Computed values

r2SCAN molecular dynamics gives the recoil ejection of MoCl2 from the surface of clean Mo(110) + 4.8 Cl/nm² (kick along the outward normal to the group MoCl2 as a whole with ligands that it shared with its neighbours, which has 10 Mo-Mo and 4 Cl-Mo bonds to the surface and whose Mo lies 1.82 Å below the highest atom, 0.84 nm² cell at 0 K) (remark: not checked against measurements) an outward kinetic energy left to the MoCl2 once it has escaped (estimated after a recoil of 9.885 eV) of 0.21 eV and an outward kinetic energy left to the MoCl2 once it has escaped (estimated after a recoil of 14.58 eV) of 4.94 eV.